DFT results

Q: What does hybrid DFT (HSE06) give for Si on Ga's site with added H near the interface of Al2SiO5 on GaN(0001) (d = 3.5 Å into GaN, interface 1: Ga-polar GaN(0001)/Al2SiO5) (remark: one site in one model; the passivant doesn't stay bonded at the defect; this method missed its lab check)?
A: The isotropic H-1 hyperfine coupling of the atom with the most spin (charge state +1) is 1159.5 MHz.

Task: estimate the DFT (r2SCAN) result for the (Be_Al + H_i) complex in B3 aluminum arsenide (charge 0, C3v symmetry, local vibrational mode: the 4th highest of 5, 2-fold degenerate, in a phonon gap) (remark: its lab check passed, but had no case like this).
Answer: harmonic wavenumber 320 cm-1 and harmonic wavenumber (D in place of the defect's H) 260 cm-1